DFT results

We ran PBE0-D3(BJ)/SMD//B3LYP-D4 with no outer waters on the aqueous conversion of [Sr(H3SiO4)(H2O)6]⁺ (distorted dodecahedral, singlet, ligand bound by 1 O and 1 OH, protonated at O ×2 and coordinated O) to [Sr(H3SiO4)(H2O)7]⁺ (dodecahedral, singlet, ligand bound by 1 O, protonated at O ×3) (balanced by liquid water; ligand, in any protonation state: silicate) (remark: not checked against measurements) and found that its standard Gibbs energy change (ΔG°, 25 °C) is 3.5 kJ mol⁻¹.
We ran optB88-vdW//rev-vdW-DF2 on the reaction CN* → C* + N* on Si-terminated CoSi2(111) precovered with 16.1 Si per nm² (A = 1.12 nm²) (remark: the same calculation in rev-vdW-DF2 missed its lab check on clean surfaces' barriers; the surface itself rearranges; the saddle has no imaginary mode on a rigid slab; the products may have a lower form, or attract) and found that its reverse reaction barrier with respect to separately adsorbed products is 0.63 eV.